Calculations on the (11-20) surface of Sc2SnN (space group P63/mmc) (4.9 Å film) with r2SCAN meta-GGA yield a γ_surf of 1.53 J/m². With r2SCAN+SOC, we obtain for the (110) surface of Hf2Zr2NbN5 (space group I4mm) (4.5 Å film) (remark: doubtful: it includes the strain energy of another functional's geometry) a γ_surf of 1.56 J/m². With PET-OMat-S (machine-learned potential), we obtain for the (100) surface of YCo2Ge2 (space group I4/mmm) (5.8 Å film) a γ_surf of 1.70 J/m². With PET-OMat-S (machine-learned potential), we obtain for the (10-10) surface of La3Pt2NiIn3 (space group P-62m) (19.7 Å film) a γ_surf of 0.94 J/m². With HSE06 hybrid DFT, we obtain for the (100) surface of SrAg2GaGe (space group I4mm) (9.0 Å film) (remark: doubtful: it includes the strain energy of another functional's geometry) a γ_surf of 0.84 J/m². Calculations on the (0001) surface of C40 TiSi2 (space group P6222) (6.5 Å film) with DFT-LDA yield a γ_surf of 2.15 J/m². Calculations on the (100) surface of Zr5FePt2 (space group Pbam) (10.7 Å film) with DFT-LDA (remark: doubtful: it includes the strain energy of another functional's geometry) yield a γ_surf of 1.84 J/m². Calculations on the (100) surface of SrRhCoAs2 (space group I-4m2) (7.8 Å film) with HSE06 hybrid DFT (remark: doubtful: it includes the strain energy of another functional's geometry) yield a γ_surf of 0.88 J/m². Calculations on the (101) surface of Sc2HfIr3 (space group P4/mmm) (11.9 Å film) with r2SCAN meta-GGA yield a γ_surf of 2.29 J/m². With r2SCAN meta-GGA, we obtain for the (010) surface of PdNi2B (space group Cmcm) (8.3 Å film) a γ_surf of 1.92 J/m². With r2SCAN meta-GGA, we obtain for the (11-20) surface of Pb4GeTe5 (space group R-3m) (4.5 Å film) a γ_surf of 0.20 J/m². With rev-vdW-DF2, we obtain for the (100) surface of BaCuSi (space group P4/nmm) (4.2 Å film) (remark: doubtful: it includes the strain energy of another functional's geometry) a γ_surf of 0.80 J/m². With DFT (PBEsol), we obtain for the (100) surface of Sc5SbSe5 (space group C2/m) (11.5 Å film) a γ_surf of 1.37 J/m². With SevenNet-0 (machine-learned potential), we obtain for the (10-10) surface of MgVN2 (space group R-3m) (5.8 Å film) a γ_surf of 1.68 J/m². Calculations on the (110) surface of Pd4Cu5 (space group I4/mmm) (11.3 Å film) with DFT (PBEsol) yield a γ_surf of 1.84 J/m². Calculations on the (101) surface of LaAuO (space group P4/nmm) (3.5 Å film) with DFT (PBEsol) yield a γ_surf of 0.74 J/m². Calculations on the (10-10) surface of TaRuCo (space group P63/mmc) (10.9 Å film) with DFT (PBEsol) yield a γ_surf of 2.90 J/m². Calculations on the (11-20) surface of TaNiSi (space group R-3m) (7.7 Å film) with HSE12s (remark: doubtful: it includes the strain energy of another functional's geometry) yield a γ_surf of 2.25 J/m². Calculations on the (11-20) surface of Co2AgAl (space group P3m1) (6.7 Å film) with HSE06 hybrid DFT (remark: doubtful: it includes the strain energy of another functional's geometry) yield a γ_surf of 1.34 J/m². Calculations on the (101) surface of BaMgAu (space group P4/nmm) (7.9 Å film) with r2SCAN meta-GGA yield a γ_surf of 0.65 J/m². With DFT (PBEsol), we obtain for the (010) surface of InGa3AlP5 (space group Cm) (5.9 Å film) a γ_surf of 0.90 J/m². Calculations on the (10-11) surface of LaAl2C2 (space group P-3m1) (8.2 Å film) with vdW-DF3-opt1 (remark: doubtful: it includes the strain energy of another functional's geometry) yield a γ_surf of 1.52 J/m². With vdW-DF-C09, we obtain for the (110) surface of Mg4ZnGa (space group P4/mmm) (4.6 Å film) (remark: doubtful: it includes the strain energy of another functional's geometry) a γ_surf of 0.96 J/m². With HSE06 hybrid DFT, we obtain for the (100) surface of RbAgInCl6 (space group C2) (3.5 Å film) (remark: doubtful: it includes the strain energy of another functional's geometry) a γ_surf of 0.09 J/m².